DFT results

Rh2Sb (Fm-3m, cubic); PBEsol; resistivity ρ at 300 K: 5 uOhm cm
Ca3CdSn2 (P-3m1); PBEsol; resistivity ρ at 300 K: 38 uOhm cm
Zr2Si (I4/mcm); r2SCAN; resistivity ρ at 300 K: 20 uOhm cm; vs measured: resistivity 49.4 μΩ cm (tetragonal)